crystal	space group	system	functional	remark	ΔH_f [eV atom⁻¹]	lab value
SrLi3AuSb2	R3m	-	GGA-PBEsol	-	-0.73	-
WMoO6	P4mm	-	vdW-DF-cx	-	-2.15	-
PdAuSn8	C222	-	GGA-PBE	doubtful: it includes the strain energy of another functional's geometry	-0.14	-
TiSiO4	P21	-	r²SCAN	doubtful: it includes the strain energy of another functional's geometry	-3.10	-
Ta3Si4As2	C222	-	GGA-PBEsol	-	-0.42	-
HAsTe3	R-3	-	r²SCAN	doubtful: it includes the strain energy of another functional's geometry	0.34	-
Ti3Nb2Cr3N8	Pm	-	r²SCAN	doubtful: it includes the strain energy of another functional's geometry	-1.28	-
TaSbO5	Cmcm	-	SevenNet-l3i5 (machine-learned potential)	-	-2.05	-
Mg2HgZnO4	P4mm	-	MACE-MPA-0 (machine-learned potential)	-	-1.75	-
Ga4Al3As7	R3m	R3m order with 43% unlike pairs	LAK	doubtful: it includes the strain energy of another functional's geometry	-0.52	-
LiScN2I2	P21/c	-	LAK	doubtful: it includes the strain energy of another functional's geometry	-0.89	-
RuCuAl2	P4/mmm	-	DFT-LDA	-	-0.52	-
W2ReO9	Cmmm	-	GGA-PBE	doubtful: it includes the strain energy of another functional's geometry	-2.08	-
Ag2ZnSiH8	P3m1	-	r²SCAN	doubtful: it includes the strain energy of another functional's geometry	0.38	-
Ta3SiC4	P-43m	-	GGA-PBEsol	-	0.14	-
Sc5SbSe9	-	ultrathin sheet	LAK	doubtful: it includes the strain energy of another functional's geometry	-1.49	-
Cd2AsI	R-3m	-	GGA-PBE	-	-0.23	-
BC2N	Pmm2	-	SCAN	doubtful: it includes the strain energy of another functional's geometry	-0.23	-
V3Mn9O16	C2	-	PBE+U	-	-2.14	-
MgSnCSe	R3m	-	DFT-LDA	-	0.43	-
rutile HfO2	P42/mnm	-	DFT-LDA	doubtful: it includes the strain energy of another functional's geometry	-3.95	HfO2 (phase not stated): formation enthalpy -1145.5 kJ/mol
NbP	Pnma	-	DFT-LDA	-	-0.98	-
Cr5PtNi4	P4/mmm	-	SevenNet-0 (machine-learned potential)	-	0.02	-
Pb3Ga5	C222	-	r²SCAN	-	0.13	-